Mo2VSi2 [P4/mbm, no. 127], biaxial ε_∥ = +2.4%, (001) plane
functional: DFT (PBEsol)
V/N: 14 Å³/atom

BaInSn4 [Immm, no. 71]
functional: DFT (PBEsol)
near-Fermi-level density of states (DOS, window half-width ≈ 0.2 eV): 0.398 states/eV per atom

K2TcF6 [P-3m1]
functional: DFT (r2SCAN)
formation enthalpy: -2.6 eV atom⁻¹

CoNi3In2 [Cm, no. 8]
functional: DFT (PBEsol)
magnetic moment per atom: 0.2 μ_B/atom